Calculated properties

Formula & Symmetry & Case & Method & Remark & Result \\
\hline
HfZrO4 & Pc & vacancy of Zr, polar orthorhombic phase, Hf and Zr in alternate (001) planes, charge -3, spin 1/2, about C1 symmetry & PBEsol on HSE06 geometries & this charge is never the stable one & combined contribution of all hafnium atoms to the net spin magnetisation 0.00 electrons; combined contribution of all oxygen atoms to the net spin magnetisation 1.01 electrons; combined contribution of all zirconium atoms to the net spin magnetisation -0.01 electrons \\
atomic F adsorbed on Si(100)-(2×1), with one F on each dimer atom & - & 0.85/nm² coverage & r²SCAN+rVV10 & a bond of the surface opens & energy cost of deforming the surface to its adsorbed geometry 2.46 eV; adsorbate-slab interaction energy, excluding deformation energies -6.53 eV; nonlocal dispersion component of E_ads -0.09 eV; ΔZPE_ads 0.06 eV; top harmonic vibrational wavenumber of the adsorbate 886 cm-1 \\
porous methylated silica glass (SiCOH) containing two CH3 groups per three Si (modeled by Si₂₇C₁₈O₄₅H₅₄) & - & reaction Si-CH3 + HCl → Si-Cl + CH4 of one molecule with one Si-CH3 bond, molecule alongside one representative 1.83 Å linkage but not yet reacted, for attack on Si (linked to 3 O, 1 C) with C leaving (linked to 3 H, 1 Si, at 110°/110°/112° to the bond) & r²SCAN+rVV10 & the glass is a bond-switching model & partial charge of the attacked silicon from Bader analysis 3.15 e; Bader charge on the leaving C atom -0.80 e; atoms-in-molecules (AIM) net charge of the molecule's chlorine -0.39 e; net atomic charge of the transferred H from Bader analysis 0.37 e \\
InGaZnO₄ & P2/m, No. 10 & point defect Zn_Ga, ordered-cation model, N↑ − N↓ equivalent to 2 μB at q = +1 and 1 μB at q = 0, q = +1 not in its lowest-energy configuration but a metastable one & HSE06 + one-dimensional multiphonon theory & from an extrapolated curve; near or past the s-wave limit, so it only shows fast capture; such values missed their lab check badly, and real capture can be far faster & direct non-radiative multiphonon capture cross-section for holes at room temperature, defect initially in charge state 0 6.5e-17 cm²; direct non-radiative multiphonon capture cross-section for holes at 150 K, defect initially in charge state 0 2.7e-18 cm²; direct non-radiative multiphonon capture cross-section for holes at 450 K, defect initially in charge state 0 2.3e-16 cm²; direct multiphonon hole capture coefficient at room temperature for the defect in charge state 0 5.3e-10 cm³/s; activation energy of the hole capture cross section near 300 K for charge state 0 0.10 eV \\
AuPb₃ & I4̄2m, No. 121 & structure optimized with r2SCAN & LAK + Boltzmann transport with a constant mean free path & the same calculation in r2SCAN missed its lab check & apparent charge-carrier density from the modulus of the mean Hall constant at 295 K 15.7 ×10²² cm⁻³; μH/λ at 295 K (mean free path λ in nm) 0.189 cm²/(V s) \\
Te_Se point defect in suspended monolayer InSe & - & - & HSE06 & such sites, shapes and spins missed their lab check & N_↑ − N_↓ (q = +1) 1 μ_B; separation between the Te atom and its closest neighbour, In, for q = +1 2.80 Å; atomic charge of Te by Bader partitioning, total charge +1 -0.54 e; N_↑ − N_↓ (q = 0) 0.0 μ_B; separation between the Te atom and its closest neighbour, In, for q = 0 2.82 Å; atomic charge of Te by Bader partitioning, total charge 0 -0.56 e \\
otherwise H-covered GaN(0001), with one Si atom in the nearest like top site that isn't bonded to the site & - & reaction CH3* + H* → CH4(g) (recombinative desorption) at two neighbouring top atoms (Ga-CH3 and Ga-H), H on three top atoms in four, 1.05 nm² cell & HSE06-D3(BJ)//r²SCAN+rVV10 & not checked against measurements; includes a rearrangement after desorption; its electronic state is in doubt & energy of desorption of the gaseous product -0.15 eV \\
amorphous In-Ga-Zn-O (In:Ga:Zn = 1:3:2) & - & O atom (bonded to 2 Ga and 1 Zn; 3.10 Å from the defect) at an O vacancy (charge +2; the missing O was bonded to 3 Ga; nearest metals Ga at 1.9 Å, Ga at 1.9 Å, Ga at 2.4 Å, Zn at 2.7 Å and Zn at 3.1 Å) & r2SCAN & such values missed their lab check; a learned potential made the glass & ¹⁷O QCC (C_Q) 4.92 MHz; asymmetry parameter η of the electric field gradient tensor 0.32 \\
bare Pt(111) & - & MoO2Cl2 adsorbed on a full inhibitor layer of trimethoxy(propyl)silane (bound by Si(nPr)(OMe)3 → SiC6H15O3* + ½ H2; 1.8 per nm²), less one molecule per cell,, 1.67 nm² cell & r²SCAN+rVV10 & - & nearest-neighbor distance from the molecule's Cl to surface Pt 2.36 Å; nearest-neighbor distance from the molecule's Mo to surface Pt 2.47 Å; elevation of the precursor's Mo above the highest non-hydrogen atom of the undisturbed layer -3.1 Å; adsorbate net charge from Bader analysis -0.42 e \\
polar orthorhombic (Pca2_1) ZrO₂, Gd on 3.12% of cation sites, Ga on 3.12% of cation sites, compensating O vacancies on 1.56% of O sites & - & fully relaxed Zr₃₀GdGaO₆₃ supercell, one special quasi-random structure & HSE06 & not checked against measurements; 4f levels left out & calculated VBM–CBM gap (counting any defect levels) 5.16 eV \\
clean C54-TiSi₂(001) & - & C atom (bonded to 3 H and C; one of 2 alike) of intact adsorbed AlMe2(OiPr), adsorption density 0.64 nm⁻² & RPBE ΔSCF on r²SCAN+rVV10 geometries & its lab check passed, but had no case like this; the thin slab distorts; the surface is metastable, as it has a lower form; a bond of the surface opens & C 1s core-level binding energy relative to EF (calibrated against one experimental peak) 285.21 eV \\
N at the Σ9 (221)[1-10] symmetric tilt grain boundary in fcc Ir & - & interstitial, 2.25 solute atoms per nm² & PBEsol + Landauer transport & the same calculation in r2SCAN missed its lab check on pure metals' clean boundaries; may not be converged & excess specific resistance relative to the clean boundary 0.051 fΩ m²; RA product 0.661 fΩ m²; mean electron reflectance 56.6 %; Landauer G/A 0.8569 ×10¹⁵ S/m² \\